[HSE] a-Al2O3/a-In3GaZn2O8 stack, Al atom (bonded to 4 O at 1.78 to 1.89 Å; 1.9 Å from the defect's centre; 2.9 Å into the amorphous Al2O3 from the interface) at an O vacancy (charge 0; 3.3 Å into the amorphous Al2O3 from the interface) in a stack (remark: one small model of the interface): aluminum partial atomic charge (IAO scheme, ground state) = 1.09 e
[HSE] a-Al2O3/a-SiO2 stack, Al atom (bonded to 4 O at 1.76 to 1.81 Å; 2.6 Å from the defect's centre; 3.3 Å into the amorphous Al2O3 from the interface) at an O vacancy (charge +2; 5.2 Å into the amorphous Al2O3 from the interface) in a stack (remark: one small model of the interface; includes a wider rearrangement of the stack): aluminum partial atomic charge (IAO scheme, ground state) = 1.37 e